Calculated properties

At the harmonic transition-state theory on r²SCAN+rVV10//rev-vdW-DF2 level, the dissociation of adsorbed CH3NC(CH2)O into adsorbed CH3NC(CH)O and H on Ru(10-11) (remark: the same calculation in rev-vdW-DF2 missed its lab check on barriers) shows a log10 of the forward rate constant in s⁻¹ at 200 °C of 8.7, a log10 of the forward rate constant in s⁻¹ at 300 °C of 9.6, a log10 of the forward rate constant in s⁻¹ at 400 °C of 10.1 and a lg(k_rev/s⁻¹) at 300 °C, site-normalised, unit coverages of 7.0.
At the harmonic transition-state theory on RPBE//rev-vdW-DF2 level, the dissociation of adsorbed BHCl2 into adsorbed BHCl and Cl on Mo(321) shows a log10 of the forward rate constant in s⁻¹ at 200 °C of 12.3, a log10 of the forward rate constant in s⁻¹ at 300 °C of 12.5, a log10 of the forward rate constant in s⁻¹ at 400 °C of 12.5, a lg(k_rev/s⁻¹) at 300 °C, site-normalised, unit coverages of -0.7 and a base-10 logarithm of the reactive sticking coefficient at 300 °C of 0.0.
According to harmonic transition-state theory on rev-vdW-DF2, the reaction of adsorbed ZnF with adsorbed H to form adsorbed Zn and adsorbed HF on Rh(111) (remark: this method missed its lab check on barriers; the saddle is only one stage's, and another may be higher; DFT didn't follow the whole path) has a log10 of the forward rate constant in site⁻¹ s⁻¹ at 200 °C and unit coverages of 3.6, a log10 of the forward rate constant in site⁻¹ s⁻¹ at 300 °C and unit coverages of 5.2, a log10 of the forward rate constant in site⁻¹ s⁻¹ at 400 °C and unit coverages of 6.4 and a lg(k_rev/s⁻¹) at 300 °C, site-normalised, unit coverages of 11.5.
At the harmonic transition-state theory on RPBE//rev-vdW-DF2 level, CH3C(ads) → CH3(ads) + C(ads) on θ-CuAl2(001) with Al termination shows a log10 of the forward rate constant in s⁻¹ at 200 °C of -8.2, a log10 of the forward rate constant in s⁻¹ at 300 °C of -4.4, a log10 of the forward rate constant in s⁻¹ at 400 °C of -1.7 and a lg(k_rev/s⁻¹) at 300 °C, site-normalised, unit coverages of -1.2.
According to harmonic transition-state theory on rev-vdW-DF2, the reaction Ir(MeCp)(chd)* + O* → Ir(MeCp)* + cyclo[CH(O)CHCH2CH2CHCH]* on Ir(111) precovered with 7.4 O per nm² (1.61 nm² cell, chd: 1,3-cyclohexadiene) (remark: this method missed its lab check on clean surfaces' barriers; an adsorbed state may be short-lived; the path may rise further; only an estimate, as no saddle converged; may be too fast, as any rise to the separated fragments isn't counted) has a log10 of the forward rate constant in site⁻¹ s⁻¹ at 200 °C and unit coverages of -1.5, a log10 of the forward rate constant in site⁻¹ s⁻¹ at 300 °C and unit coverages of 1.1 and a log10 of the forward rate constant in site⁻¹ s⁻¹ at 400 °C and unit coverages of 2.8.